First-principles data

DFT-r2SCAN predicts that tetragonal Hf2 Nb1 O1 Zr1 [P4/mmm] has a N(EF) of 0.52 per eV per atom. r²SCAN+rVV10 gives MnTa2S5 [Cmcm] a N(EF) of 0.18 per eV per atom. DFT-r2SCAN predicts that tetragonal Dy2 Fe3 Si5 [P4/mnc] has a N(EF) of 0.28 per eV per atom. DFT-r2SCAN gives tetragonal Co1 Cr2 Mn1 [P4mm] a N(EF) of 0.38 per eV per atom. DFT-r2SCAN predicts that orthorhombic B1 Cu2 Pd3 [Cmmm] has a N(EF) of 0.32 per eV per atom. DFT-r2SCAN predicts that tetragonal In1 Rh2 Ta1 [P4/mmm] has a N(EF) of 0.56 per eV per atom. DFT-r2SCAN gives tetragonal Nb6 Ta1 [I4/mmm] a N(EF) of 1.35 per eV per atom. DFT-r2SCAN gives ScNi4Si2 [P42/mnm] a N(EF) of 0.79 per eV per atom. DFT-r2SCAN predicts that tetragonal As1 Ge1 La1 Ru2 [I4mm] has a N(EF) of 0.46 per eV per atom. DFT-r2SCAN gives tetragonal Hf1 Ru1 Sc4 [P4/mmm] a N(EF) of 0.91 per eV per atom. DFT-r2SCAN predicts that orthorhombic Ni1 Pt14 Ru1 [Amm2] has a N(EF) of 1.33 per eV per atom. r²SCAN+U gives tetragonal Co1 Mn1 O6 Ru1 [P4_2nm] a N(EF) of 0.13 per eV per atom.